DFT results

With r2SCAN, we obtain for SnCd<sub>2</sub>Y [No. 123] a shear modulus of 39 GPa and a Young's modulus of 97 GPa. With r2SCAN, we obtain for GaNi<sub>3</sub>Tm<sub>4</sub> [No. 25] a shear modulus of 29 GPa and a Young's modulus of 79 GPa.